Calculated properties

Compound, Case, Functional, Remark, "Rh 3d5/2 binding energy (referenced to the Fermi level, calibrated to one measured line) [eV]", EB(Rh 3d5/2) − EB(substrate Rh 3d5/2) [eV], "Rh 3d5/2 CLS in the initial-state approximation, relative to the substrate peak [eV]", Final-state component of the Rh 3d5/2 CLS (referenced to the substrate line) [eV]
clean (111) surface of rhodium, "surface Rh atom (bonded to 9 Rh, and to W of the adsorbate; level with the adsorbate-free surface's top heavy atom) beside reacted W(CO)6 (split into C4O4W (on Rh) and 2 × CO (on Rh)), coverage 1.01 per nm²", r2SCAN ΔSCF on r2SCAN+rVV10 geometries, "its lab check passed, but had no case like this; other products may be lower", 307.13, -0.09, -0.23, 0.14